Calculated properties

At the r2SCAN+rVV10 level, the (110) surface of defect chalcopyrite ZnGa2Te4 in I-4 (remark: may be polar) shows a surface energy of 0.6 J/m2. According to DFT-r2SCAN, Nb3N2 in Immm, No. 71 has a magnetic moment of 0.0 μB/atom. According to DFT-r2SCAN, ilmenite-type ZnTiO3 in R-3 has a formation energy of -2.7 eV/atom. In the lab, it shows a formation enthalpy of -309.1 kcal/mol (298 K). According to DFT-r2SCAN, the (11-21) surface of Co3N in P6322 has a work function of 4.9 eV. At the r2SCAN+U level, NaYMnWO6 in P21 shows a theoretical band gap of 2.6 eV. At the DFT-HSE06 level, Ca2BiMnO6 in P21/c shows a magnetic moment of 0.0 μB/atom. According to DFT-HSE06, ordered Mg0.5Hg0.5SnP2 in I-4, No. 82 has a theoretical least direct gap of 1.35 eV. At the DFT-r2SCAN level, AlSe2H (010) in Pca2_1, No. 29 shows an ionization potential of 6.4 eV. At the DFT-r2SCAN level, GaBePSe (01-15) in R3m, No. 160 (remark: may be polar) shows a surface energy of 1.0 J/m2. According to r2SCAN+U, VSb4O12 in P1 has a density of 5.94 g/cm³ and an energy above competing phases of 69 meV/atom. According to DFT-HSE06, Mo4Lu2O15 in P2_1/c, No. 14 has a theoretical least direct gap of 4.84 eV. According to DFT-r2SCAN, Be3Mn (221) in P4/mmm, No. 123 has a work function of 4.5 eV.